Simulation summary

| formula | case | method | remark | result |
|---|---|---|---|---|
| alpha-quartz germanium(IV) oxide | F substituting for O, spin-polarized, total moment 1 μB at charge state 0 and 0 μB at charge state -1, not the lowest-energy structure but a metastable one at charge state 0 | r2SCAN + one-dimensional multiphonon theory with HSE06 coupling | one charge is never the lowest (negative U); it has rearranged away from the named sites; one vibration describes it poorly; such values missed their lab check badly, and real capture can be far faster | direct multiphonon capture cross-section at 300 K (electron capture at charge 0) 1.8e-16 cm² |
| Langmuir–Hinshelwood step acac(a) + CH3CH2OH(a) → Hacac(a) + CH3CH2O(a) over Cu(111) | Hacac: acetylacetone (enol), acac: acetylacetonate | rev-vdW-DF2 | this method missed its lab check; a lower minimum lies just before the saddle | activation barrier from the separately adsorbed reactants 0.06 eV |